Simulation summary

Formula; Method; Remark; Result
CHCCCH* → CHCCC* + H* on Ru(10-15); r2SCAN+rVV10//rev-vdW-DF2; the same calculation in rev-vdW-DF2 missed its lab check; "activation barrier relative to the adsorbed reactant 0.78 eV; TS energy vs. gas-phase reactant -4.61 eV"
the reaction CH3CH2C* → CH3CHC* + H* on Rh(111); RPBE//rev-vdW-DF2; -; activation barrier relative to the adsorbed reactant 0.95 eV
MoOF3* → MoF3* + O* on Mo(111); r2SCAN+rVV10//rev-vdW-DF2; the same calculation in rev-vdW-DF2 missed its lab check; activation barrier relative to the adsorbed reactant 0.82 eV
reaction CoCp(CO)* → Co(Cp)* + CO* on Co/Si-terminated CoSi2(110); optB88-vdW//rev-vdW-DF2; the same calculation in rev-vdW-DF2 missed its lab check; activation barrier relative to the adsorbed reactant 0.54 eV
AlF* and N(CH3)2* formation from Al(N(CH3)2)F* on the IrAl(110) surface terminated by aluminum and iridium; RPBE//rev-vdW-DF2; -; activation barrier relative to the adsorbed reactant 0.92 eV
the reaction cyclo[CCCCHCHCH]* → CCHCHCHCC* on Ir(111); optB88-vdW//rev-vdW-DF2; the same calculation in rev-vdW-DF2 missed its lab check; activation barrier relative to the adsorbed reactant 1.04 eV
SiI2CH3(ads) → CH3(ads) + SiI2(ads) on C54-phase TiSi2(111) with Si termination; optB88-vdW//rev-vdW-DF2; the same calculation in rev-vdW-DF2 missed its lab check; activation barrier relative to the adsorbed reactant 1.01 eV